Simulation summary

Compound; Space group; System; Theory; Result; measured
Cu2 Ru1 Y3; P4/mmm; -; DFT (r2SCAN); average volume per atom 20.4 Å³ per atom; -
CrTaO4; I41md; -; Boltzmann equation in r2SCAN; "wave-like tunneling fraction of the lattice thermal conductivity at 300 K from the Boltzmann transport equation with r2SCAN 2.54 %; mode-averaged phonon linewidth normalized by frequency at 300 K with the r2SCAN meta-GGA 1.2 %"; -
Cr1 F1 O4 Y1; P21/c; -; r2SCAN+U; "D_calc 4.05 g cm⁻³; formation energy ΔE_cp relative to the most competing phases 8 meV/atom"; -
Al3BN4; Cm; -; DFT (r2SCAN); formation enthalpy -1.31 eV per atom; -
Ag7 F31 Zr6; R-3; -; PBE0; "ε_inf 2.69; min ω_opt(Γ) -117 1/cm; frequency of the highest optical mode at the Γ point (LO–TO splitting included) 597 1/cm"; -
Be1 Hg3 Te4; P-43m; -; DFT (r2SCAN); formation enthalpy -0.23 eV per atom; -
Au1 Cd1 O2; P-1; -; hybrid DFT (HSE06); formation enthalpy -0.52 eV per atom; -
O8 S1 Sb2 Te1; P-1; -; DFT (r2SCAN); "D_calc 4.78 g cm⁻³; formation energy ΔE_cp relative to the most competing phases -11 meV/atom; atomization energy per atom 4.11 eV per atom"; -
CaTa4O11; P6322; (10-10) surface; r2SCAN+rVV10; specific surface energy 1.50 J m⁻²; -
CuPt-ordered InGaP2; R3m; gap: HSE06, wavelength: 589, thickness: 500; DFT (r2SCAN); calculated Kane energy at the minimum direct band gap 3.40 eV; -
stannite Cu2ZnGeS4; I-42m; -; hybrid DFT (HSE06); "calculated minimum direct band gap 1.71 eV; bandgap calculated with spin–orbit coupling (SOC) 1.69 eV; D_calc 4.32 g cm⁻³; formation energy ΔE_cp relative to the most competing phases 6 meV/atom"; band gap 2.25 eV (stannite, 300 K, direct), density 4.354 g/cm³ (stannite, 300 K, X-ray)
CuIn3Se5; C2221; (041) surface; DFT (r2SCAN); specific surface energy 0.37 J m⁻²; -